crystal  system  theory  remark  result
a-In–Ga–Zn–O with cation ratio In:Ga:Zn = 2:3:1  O atom (bonded to 2 Ga at 1.83 to 1.89 Å), quenched structure 7, no defects  HSE06 on r²SCAN geometries  such values missed their lab check; a learned potential made the glass  ¹⁷O quadrupolar coupling constant C_Q -4.75 MHz
wurtzite BeO  Hᵢ-V_O, charge +1, C3v symmetry, local vibrational mode: the highest of 2, 2-fold degenerate  RPBE at r²SCAN's lattice  the H fills the vacancy; may lie within the host's longitudinal optical band  harmonic wavenumber ν̃ 1145 1/cm